Simulation summary

alpha-Al2O3 [R-3c], F on O's site next to a vacancy of O, charge 0, spin 1/2, about C1 symmetry, nucleus: Al with 4 O at 1.84 to 1.97 Å and 1 F at 2.07 Å, 2.62 Å from the atom with the most spin by r2SCAN on HSE06 geometries (remark: the sign means little, as η is near 1) → ²⁷Al nuclear quadrupole coupling constant (NQCC) -11.3 MHz
wurtzite AlN, Ge substituting for Al, charge 0, spin 1/2, about Cs symmetry, nucleus: Al with 4 N at 1.89 to 1.90 Å, 5.22 Å from the atom with the most spin, mean of 2 alike by r2SCAN on HSE06 geometries (remark: this charge is never the stable one) → ²⁷Al nuclear quadrupole coupling constant (NQCC) 1.81 MHz, Voronoi spin population of the atom 0.003 electrons